Simulation summary

hafnium(III) nitride [Fm3̄m], V_Hf–I complex, I coordinated by 6 N and 12 Hf by r²SCAN (remark: rough, from a coarse k-mesh) => relaxation volume 15.4 Å^3
W(CO)6 adsorbed on hydroxylated monoclinic HfO2(001), with 7.6 bridging OH per nm², coverage 0.95 per nm², intact by r2SCAN+rVV10 (remark: not checked against measurements) => electronic adsorption energy ΔE_ads, exothermic negative -0.76 eV
uncovered (111) face of copper, C atom (in C2H6Al; bonded to 3 H and Al; one of 2 alike) of the adsorbed product of the step AlHMe2 → AlMe2* + H*, areal coverage of 1.14 per square nanometer by PBEsol ΔSCF on r2SCAN+rVV10 geometries (remark: not checked against measurements; the product may have lower forms) => core-level C 1s binding-energy shift (relative to C bonded to 3 H and Al in gaseous AlHMe2, after adding the adsorbate-free surface's work function) -1.75 eV
RhAl [Pm-3m], Sn on Al's site, rich limits set by the pure elements or spontaneous vacancies, ignoring other compounds by r²SCAN (remark: not checked against measurements) => dissolution energy of Sn from bulk Sn (Rh-rich) 0.22 eV, dissolution energy of Sn from bulk Sn (Al-rich) 2.01 eV